First-principles data

Compound, Symmetry, System, Functional, Remark, Result
"beta-Si₃N₄ (0001) surface, 6.0 NH₂/nm² + 6.0 NH/nm²", -, "reaction N-Ti(NMe2)3* + NH3 → N-Ti(NH2)(NMe2)2* + HNMe2 (co-reactant's ligand exchange; following N-H* + Ti(NMe2)4 → N-Ti(NMe2)3* + HNMe2; the grafted Ti is bonded to one NH of the surface), slab model with a 1.50 nm² lateral cell", transition-state theory on HSE06-D3(BJ)//r2SCAN+rVV10, r2SCAN+rVV10 missed its lab check on barriers, "log10 of the rate of crossing the barrier in s⁻¹ (from the gas at 1 Torr, per free site, 100 °C) -3.3; log10 of the rate of crossing the barrier in s⁻¹ (from the gas at 1 Torr, per free site, 200 °C) -2.1; log10 of the rate of crossing the barrier in s⁻¹ (from the gas at 1 Torr, per free site, 300 °C) -1.3; log10 of the rate of crossing the barrier in s⁻¹ (from the gas at 1 Torr, per free site, 400 °C) -0.7; log10 of the rate constant of crossing the barrier in s⁻¹ (from the adsorbed state, 100 °C) 4.2; log10 of the rate constant of crossing the barrier in s⁻¹ (from the adsorbed state, 200 °C) 6.1"
"AlCl₃ on the bare dimer-reconstructed (100) surface of diamond, (2×1) with symmetric dimers", -, "non-dissociative adsorption, θ = 0.99 nm⁻²", r2SCAN+rVV10, "a lower magnetic state wasn't used; partly dissociated, with a bond stretched by over 18%", shortest bond from adsorbate Al to surface C 1.98 Å; shortest bond from adsorbate Cl to surface C 1.84 Å; largest change in Al-Cl bond length on adsorption 0.489 Å
amorphous InGaZnO₄ cooled from the melt at 3 K/ps, -, "O atom (bonded to 2 In and 1 Ga at 1.83 to 2.15 Å), pristine, quenched model 7", LAK on r2SCAN geometries, such values missed their lab check; a learned potential made the glass, quadrupole coupling C_Q of ¹⁷O 4.23 MHz
amorphous oxide with a metal composition of In:Ga:Zn = 2:3:1, -, "O atom (bonded to 3 In and 1 Zn; 3.34 Å from the defect) at an O vacancy (charge +2; the missing O was bonded to 1 In and 2 Ga; nearest metals Ga at 2.2 Å, In at 2.3 Å, Ga at 2.4 Å, Ga at 3.4 Å and Zn at 3.5 Å)", r2SCAN meta-GGA, "not checked against measurements; a learned potential made the glass; without the cell's charged background, about 0.2 eV higher per unit of positive charge; with the core hole its sign may differ", initial-state O 1s binding-energy shift (relative to its element's mean in the defect-free film) 0.89 eV; initial-state O 1s binding-energy shift (relative to the same atom without the defect) 0.32 eV
aqueous species VO₂(C₃H₂O₄)(H₂O)⁻, -, "trigonal bipyramidal, singlet, ligand bound by 2 carboxyl O; ligand, in any protonation state: malonate", B3LYP-D4/C-PCM with 12 explicit outer waters, -, mean bond length from V to the ligand's carboxyl O 1.947 Å; mean bond length from V to oxo 1.627 Å; mean bond length from V to water 2.047 Å; number of hydrogen bonds donated to the outer waters 2; number of hydrogen bonds accepted from the outer waters 6
amorphous Al₂O₃ surface bearing 7.2 OH groups per nm², -, "reaction Ru(tmm)(CO)3 → Ru(tmm)(CO)2* + CO (Ru(tmm)(CO)3 = tricarbonyl(trimethylenemethane)ruthenium) at a full inhibitor layer of ethanol (bound by EtOH + OH* → C2H5O* + H2O; 5.4 per nm²), less one molecule per cell,, A = 1.11 nm², P = 10 Pa", transition-state theory on ωB97M-V//r2SCAN+rVV10, "not checked against measurements; a product has no bond to the surface, and might desorb; no saddle was found; one patch of a glass that a learned potential made; the products lie above the transition state; the slab has a lower form; with estimated vibrations", "log10 of the net rate per site in s⁻¹, ignoring competing reactions (150 °C) -17.3; log10 of the net rate per site in s⁻¹, ignoring competing reactions (250 °C) -13.9; log10 of the net rate per site in s⁻¹, ignoring competing reactions (350 °C) -11.5"
gas-phase reaction SiH2F2 → SiHF2 + H, -, -, CCSD(T)//PBE0-D3(BJ), not checked against measurements, reaction enthalpy at 298 K 405.6 kJ/mol
C11b WSi2(110) / about 10 Å of melt-quenched TiN / C11b WSi2(110) junction, -, "3 small samples averaged, order bottom to top, close-packed directions aligned", r2SCAN meta-GGA, this method missed its lab check; a learned potential made the glass, rigid work of separation (at the weakest rigid cut) 3.26 J/m²; relaxed work of separation (at the weakest rigid cut) 2.31 J/m²
BaRu2Ge2, Fddd, "r2SCAN structure, axes a < b < c", r2SCAN + Boltzmann transport with a constant mean free path, not checked against measurements, "transverse orbital magnetoresistance Δρ/ρ (averaged over three axes, with field times mean free path at 100 T nm) 2.9 %; transverse orbital magnetoresistance Δρ/ρ (averaged over three axes, with field times mean free path at 1000 T nm) 84 %; longitudinal orbital magnetoresistance Δρ/ρ (averaged over three axes, with field times mean free path at 100 T nm) 1.6 %; longitudinal orbital magnetoresistance Δρ/ρ (averaged over three axes, with field times mean free path at 1000 T nm) 37 %"
"Si(100)-(2×1):OH,H (one pair per dimer, OH confined to one side of the dimer row)", -, "reaction O-[C3H9Si]* + Ru(EtCp)2 → O-Ru(EtCp)* + [C3H9Si]EtCp (Ru(EtCp)2 = bis(ethylcyclopentadienyl)ruthenium) at a full inhibitor layer of (dimethylamino)trimethylsilane (bound by SiMe3(NMe2) + H* → SiC3H9* + C2H7N; 3.4 per nm²), A = 1.18 nm², P = 10 Pa", transition-state theory on rev-vdW-DF2//r2SCAN+rVV10, "not checked against measurements; crowded by its periodic images; from a constrained structure, not a true saddle; with estimated vibrations", Arrhenius activation energy of the reaction from the adsorbed state (250 °C) 6.69 eV; log10 of the rate constant of the reaction from the adsorbed state in s⁻¹ (250 °C) -53.4
YAl3N4, Cm, "Ti on Y's site, an ordered alloy", r2SCAN with HSE06 band edges + a polaron self-interaction correction, less sure for a partly filled d or f shell; the host's gap may be too narrow; this method missed its lab check, transition level above valence band (+1/0) 2.96 eV; transition level below conduction band (+1/0) 0.75 eV
"pyridine adsorbed on hydroxylated monoclinic HfO2(-111), with 2.3 terminal OH and 2.3 bridging OH per nm²", -, "non-dissociative adsorption, θ = 0.76 nm⁻²", r2SCAN+rVV10, -, shortest bond from adsorbate N to surface Hf 2.41 Å; largest change in C-N bond length on adsorption 0.012 Å
the gas-phase reaction In(CH2Ph)Cl2 → InCl2 + CH2Ph, -, -, a collision-limit estimate on r2SCAN-D4//PBE0-D3(BJ), not checked against measurements, log10 of an upper bound on the high-pressure rate constant in s⁻¹ (200 °C) -1.0; log10 of an upper bound on the high-pressure rate constant in s⁻¹ (300 °C) 2.6; log10 of an upper bound on the high-pressure rate constant in s⁻¹ (400 °C) 5.1
alpha-quartz silica, -, "complex of a H interstitial defect and a P-for-Si substitution, charge 0, C1 symmetry, local vibrational mode: the 4th highest of 6, in a phonon gap", r2SCAN meta-GGA, -, "share of the mode's kinetic energy (on an O 1.60 Å from the defect's P, the higher in share of 2 such) 0.28; share of the mode's kinetic energy (on an O 1.67 Å from the defect's P) 0.15; share of the mode's kinetic energy (on an O 1.60 Å from the defect's P, the lower in share of 2 such) 0.10; share of the mode's kinetic energy (on an O 1.63 Å from the defect's P) 0.07; share of the mode's kinetic energy (on a nearby Si, the higher in share of 2 such) 0.07; share of the mode's kinetic energy (on the defect's P) 0.06"
"e + BH₂(NCO) → H + BH(NCO)+ + 2e (dissociative ionization, gas phase)", -, -, PBE0-D3(BJ)//ωB97X-D3(BJ), not checked against measurements, thermochemical threshold energy at 0 K 11.28 eV
Si_W substitutional defect at the coincidence-site interface of tetragonal-phase WSi₂(110) and Ta-terminated WC-structured TaN(0001), -, "Γ = 1/0.71 nm⁻² (antisite atoms), 4:9 surface-cell registry, azimuthal rotation 0.2°, TaN strained 3.1% and 2.3%", DFT (PBEsol), "not checked against measurements; an idealized interface, with no sites tried inside the TaN", segregation energy from a substitutional site in bulk WSi2 (negative if bound) (most stable site) -3.69 eV
hydrogen-terminated GaN(0001) surface, -, "reaction AlCl3(g) + H* → AlCl2* + HCl(g) (exchange with a surface group; the molecule's Cl atom bonds to the surface group's H atom, and the rest of the molecule stays on the surface) at a surface Ga atom, H-covered to 0.75 monolayer, 1.05 nm² periodic surface cell", HSE06-D3(BJ)//r2SCAN+rVV10, not checked against measurements, "adsorption energy before reaction (negative if bound) -1.84 eV; reaction energy (from the separated reactants to the separated products) -0.27 eV; reaction energy (from the separated reactants to the adsorbed products, before desorption) -1.03 eV; desorption energy of the gaseous product 0.76 eV"
MgCl₂(10-14), -, "reaction Mg* + Cl* + HNMe2(g) → Mg(NMe2)* + HCl(g) at a top Mg atom (originally bonded to 5 Cl), periodic surface cell, 1.56 nm² in area", ωB97M-V//r2SCAN+rVV10, not checked against measurements, reaction energy of the ligand's uptake 1.09 eV
RuO4 adsorbed on Ru(0001) precovered with 11.8 Si per nm², -, 1.02 nm² cell, RPBE//rev-vdW-DF2, the same calculation in rev-vdW-DF2 missed its lab check on clean surfaces; it may split as it lands; the layer has a lower arrangement that the search missed, adsorption energy (negative if bound) -6.96 eV
free-standing (101) slab of tetragonal (P42/nmc) ZrO₂ with 6 cation layers, -, "indexed with a = 3.6 Å, b = 3.6 Å, c = 5.2 Å, no adsorbates, La-doped in the second cation layer, 2 La on Zr sites and 1 O vacancy per 45 Å² cell", r2SCAN+rVV10, not checked against measurements; the doped film is only metastable, mean effective coordination number of La 7.7; mean bond length of La 2.428 Å; mean Bader charge of La 2.15 e; shortest distance from La to La 3.59 Å; shortest distance from La to O vacancy 4.02 Å; mean change in the bond vectors far from the dopants 0.04 Å
isolated system of one neutral cobalt atom and one neutral copper atom, -, "lowest-energy state found, classical scattering from the repulsive branch, as a function of c.m. collision energy", scalar-relativistic r2SCAN, not checked against measurements, momentum-transfer cross section (at 100 eV) 3.29 Å²; momentum-transfer cross section (at 300 eV) 2.05 Å²; momentum-transfer cross section (at 1000 eV) 1.08 Å²; momentum-transfer cross section (at 3000 eV) 0.573 Å²
the gas-phase reaction Si(CH3)3(OCH3) + Si(OH)(OSiH3)3 → Si(CH3)3(OSi(OSiH3)3) + CH3OH, -, second reactant: a molecular model of a lone silanol; surface modeled: silica, transition-state theory with Eckart tunneling on r2SCAN-D4//ωB97X-D3(BJ), not checked against measurements, "log10 of the rate constant in cm³ molecule⁻¹ s⁻¹ (100 °C, high-pressure limit) -30.2; log10 of the rate constant in cm³ molecule⁻¹ s⁻¹ (200 °C, high-pressure limit) -27.5; log10 of the rate constant in cm³ molecule⁻¹ s⁻¹ (300 °C, high-pressure limit) -25.8; log10 of the rate constant in cm³ molecule⁻¹ s⁻¹ (400 °C, high-pressure limit) -24.5"
Si-terminated NiSi₂(111) surface with one Si atom at 3.0 Å depth replaced by Mg, -, -, RPBE on rescaled rev-vdW-DF2 geometries, the same calculation in rev-vdW-DF2 missed its lab check on pure metals, "substitution energy (Mg taken from solid Mg, Si returned to solid Si) -0.34 eV; segregation energy (from the like site 4.6 Å deep, negative if this site is favored) -0.09 eV"
free-standing (001) slab of polar orthorhombic (Pca21) ZrO₂ with 6 cation layers, -, "polar c axis, 1 O replaced by N on the positive surface and 1 by F on the negative surface per 27 Å² cell", r2SCAN+rVV10, not checked against measurements, polar displacement in the film's middle as a share of the bulk's (along the bulk's direction) 109 %; polar displacement of the cations relative to the anions in the film's middle (in-plane magnitude) 0.013 Å; polar displacement of the cations relative to the anions in the film's middle (toward the positive face) 0.316 Å
amorphous ternary oxide containing gallium and zinc in a mole ratio of 1 to 5, -, "O atom (bonded to 1 Ga and 2 Zn; 2.83 Å from the defect) at an O vacancy holding one H (charge +1; as H on metal; the missing O was bonded to 1 Ga and 3 Zn; nearest metals Zn at 1.5 Å, Zn at 2.1 Å, Zn at 2.1 Å, Ga at 2.4 Å and Zn at 3.4 Å)", LAK on r2SCAN geometries, such values missed their lab check; a learned potential made the glass, quadrupole coupling C_Q of ¹⁷O 3.59 MHz
"polar orthorhombic (Pca21) ZrO2 with Y on 6.25% of the cation sites, Ga on 6.25% of the cation sites and compensating vacancies on 3.12% of the O sites", -, "stress-free, one quasi-random Zr28Y2Ga2O62 cell", r2SCAN+rVV10, not checked against measurements, lattice constant a 5.253 Å; lattice constant b 5.082 Å; lattice constant c 5.094 Å
amorphous oxide with a metal composition of In:Ga:Zn = 2:2:1, -, "Ga atom (neighbours O at 1.80, 1.85, 1.87 and 1.88 Å; nearest metal Zn at 3.02 Å), pristine, quenched model 7", HSE06 ΔSCF on r2SCAN geometries, not checked against measurements; a learned potential made the glass, core-level Ga 2p binding-energy shift (relative to its element's mean in the defect-free film) -0.49 eV
amorphous Ta2O5 with 4.7 OH per nm², -, "reaction [C6H5N]H* + Ru(EtCp)2 → [C6H5N]Ru(EtCp)* + EtCpH (Ru(EtCp)2 = bis(ethylcyclopentadienyl)ruthenium) at a full inhibitor layer of aniline (bound by aniline + OH* → C6H6N* + H2O; 3.9 per nm²), 1.27 nm² cell", HSE06-D3(BJ)//r2SCAN+rVV10, not checked against measurements; a spectator ligand has slipped on or left its metal; one patch of a glass that a learned potential made; the slab has a lower form, reaction energy (from the separated reactants to the adsorbed products) 2.81 eV
4H-silicon carbide, -, "Si vacancy defect, 4H polytype, charge -1, spin 3/2, on the hexagonal site of Si, about C3v symmetry, nucleus: Si with 4 C at 1.89 Å, 4.66 Å from the atom with the most spin, mean of 3 alike", PBEsol on HSE06 geometries, -, net spin on the atom (in its Voronoi cell) 0.005 electrons
the aqueous oxidation of the Ge-Si bond of Ge(SiH3)(OH)2-SiH3 (a cluster model of SiGe) by H2O2 with F⁻, -, "3 further explicit waters, etchant at 1 mol/L, its parts already together, multistep oxidation", ωB97M-V/SMD//B3LYP-D4, this method missed its lab check; ωB97M-V's barriers for Ge and SiGe are far above those from measured etch rates, "Gibbs energy barrier at 25 °C (largest rise from the reactants or any minimum reached first) 69.4 kJ/mol; log10 of the Eyring rate per bond in s⁻¹ (25 °C, 1 mol/L of preassociated etchant) 0.6"
gas-phase dissociative attachment (e + RhH(PF₃)₃ → PF₃⁻ + RhH(PF₃)₂), -, -, PBE0-D3(BJ)//ωB97X-D3(BJ), not checked against measurements, thermochemical threshold energy at 0 K 2.00 eV
Li2AgIn, F-43m, r2SCAN structure, PBEsol + Boltzmann transport with a constant mean free path, the same calculation in r2SCAN missed its lab check, ordinary weak-field Hall coefficient at 295 K (negative if electron-like) 0.659 ×10⁻¹⁰ m³/C